DFT results

HSE06 run on MgTa2O6 in P42/mnm, +1.6% uniaxial strain along [110] finished: average strain perpendicular to the loading direction = -0.198 %